DFT results

Compound, Space group, Case, Method, Remark, Result
Ca4Ag2InGa, R-3m, "(11-20) slab, film thickness 5.2 Å", r2SCAN+SOC, doubtful, DOS near EF (about ±0.2 eV) 0.598 states/eV per atom
EuPdGe3, I4mm, "(100) slab, film thickness 8.9 Å", HISS, -, work function φ 4.33 eV
In2AlSb3, Cmc2_1, "(100) slab, film thickness 8.9 Å", HSE06, -, computed E_gap 0.00 eV
MgSn2HgTe4, P2/m, "neutral Hg-site vacancy, 32 atoms per supercell", AM05, -, DOS near EF (about ±0.4 eV) 0.294 states/eV per atom
famatinite Cu3SbS4, I-42m, "Fe substituting for Cu (site 1 of 2), 1-in-12 replacement", PBEsol, -, DOS near EF (about ±0.4 eV) 0.388 states/eV per atom; spin polarization near EF 0.24 %; net spin magnetic moment per cell 2.564 μ_B; largest local spin magnetic moment μ_spin 2.189 μ_B
InBiO2, -, "(10-10)-oriented slab, ~9 Å thick, indexed on the ordered crystal's axes", PBEsol, doubtful, work function φ 4.29 eV
Pd3Tl2Se2, R-3m, -, PBEsol, -, ΔEf -0.35 eV atom⁻¹
CsAgCl3, I4/mmm, "K substituting for Cs, 1-in-6 replacement", r2SCAN, -, substitution energy 0.40 eV
Sr2MgPt2Sn3, Cm, -, PBEsol, without LO-TO splitting, maximum zone-center phonon frequency (no LO-TO splitting) 266 cm^-1
Nb3Ni, Pm-3n, "neutral Ni-site vacancy, 32-site supercell, μ_Ni at the Ni-rich limit", BEEF-vdW, doubtful: it includes the strain energy of another functional's geometry, defect formation energy 3.29 eV
Nb5SiAs2, I4/mcm, -, optB88-vdW, doubtful: it includes the strain energy of another functional's geometry, ΔEf -0.52 eV atom⁻¹
Al2NP, R3m, "O substituting for P, 1-in-7 replacement", r2SCAN+D3(BJ), -, lattice parameter a 3.369 angstrom; length of lattice vector c 17.52 angstrom; mean distance between the dopant and its 4 nearest neighbours 2.070 angstrom; change in cell volume per atom -3.307 %